First-principles data

Q: What does r2SCAN+U give for Ti₄O₇ (space group P1)?
A: The modulus of rigidity (G) is 81 GPa and the tensile modulus is 213 GPa.

Task: estimate the r2SCAN+rVV10 result for Pt₃Hf₄SnS₁₆ (space group R3̄m).
Answer: modulus of rigidity (G) 24 GPa and tensile modulus 61 GPa

Q: What does r2SCAN give for TlAlP₂ (space group I4̄2d)?
A: The modulus of rigidity (G) is 39 GPa and the tensile modulus is 99 GPa.

Q: What does r2SCAN+U give for B-V2O5 (space group C2/c)?
A: The modulus of rigidity (G) is 65 GPa and the tensile modulus is 169 GPa.